First-principles data

At the DFT-r2SCAN level, tetragonal Au1 Fe1 Pd6 (#123) shows a formation energy of -0.12 eV/atom.